Computed values

r2SCAN+rVV10 predicts that RhVS4 [P21/m] has a heat of formation of -0.72 eV atom⁻¹.
r2SCAN gives Ba2MnAlN3 [P-1] a heat of formation of -0.91 eV atom⁻¹.
r2SCAN gives AlMo3O6 [P-1] a heat of formation of -2.11 eV atom⁻¹.
r2SCAN gives ScAlSiO5 [P-1] a heat of formation of -3.34 eV atom⁻¹.
r2SCAN gives BaO [P63mc] a heat of formation of -2.68 eV atom⁻¹. In the lab, BaO (cubic, Fm-3m) shows a formation enthalpy of -558.1 kJ/mol (293 K).
r2SCAN gives Heusler Ru2MnSn a heat of formation of -0.22 eV atom⁻¹.
r2SCAN+U predicts that Cu2MnTiO6 [P1] has a heat of formation of -1.83 eV atom⁻¹.
r2SCAN+rVV10 predicts that TiTe [Pnma] has a heat of formation of -0.80 eV atom⁻¹.
r2SCAN+U+rVV10 predicts that RaFe2O3(OH)2·9H2O [P-1] has a heat of formation of -1.26 eV atom⁻¹.
r2SCAN predicts that Rh2NbAl [P4/mmm] has a heat of formation of -0.84 eV atom⁻¹.
r2SCAN+rVV10 predicts that CuBi3 [P-1] has a heat of formation of 0.02 eV atom⁻¹.
r2SCAN predicts that SrAgAl [P-6m2] has a heat of formation of -0.24 eV atom⁻¹.
r2SCAN gives Zn5N3 [P63/mmc] a heat of formation of 0.11 eV atom⁻¹.
r2SCAN gives MnAl3Ge [F-43m] a heat of formation of -0.05 eV atom⁻¹.
r2SCAN gives BaHfSnTe5 [Pmc21] a heat of formation of -0.90 eV atom⁻¹.
r2SCAN gives Cu2ZnGe2 [R-3m] a heat of formation of -0.02 eV atom⁻¹.
r2SCAN gives K2SrRu2O7 [I4/mmm] a heat of formation of -1.75 eV atom⁻¹.
r2SCAN predicts that GeRuSiO6 [P21] has a heat of formation of -1.94 eV atom⁻¹.
r2SCAN gives Y8Ge [P-62m] a heat of formation of -0.22 eV atom⁻¹.
r2SCAN gives BaSrYTaO6 [P21] a heat of formation of -3.46 eV atom⁻¹.
r2SCAN gives TiCr2GaC2 [P63/mmc] a heat of formation of -0.44 eV atom⁻¹.
r2SCAN gives Ti7Ge [Pnma] a heat of formation of -0.23 eV atom⁻¹.
r2SCAN gives Mn2PtAl [Pm] a heat of formation of -0.55 eV atom⁻¹.
r2SCAN+rVV10 gives In2MoO6 [C2/c] a heat of formation of -1.98 eV atom⁻¹.